Computed values

scalar-relativistic r²SCAN run on isolated system of one neutral magnesium atom and one neutral germanium atom, lowest-energy electronic solution found, interaction potential in units of the bare nucleus–nucleus Coulomb energy (remark: not checked against measurements) finished: screening function (1.8 Å apart) = 0.000817, screening function (2 Å apart) = 9.94e-05, screening function (2.2 Å apart) = -0.000315, screening function (2.4 Å apart) = -0.000523